Calculated properties

- monoclinic ordered RbTa0.5Nb0.5O3 [Pm]: PBEsol avg. NN distance at the Rb site (12 neighbors) 2.862 Å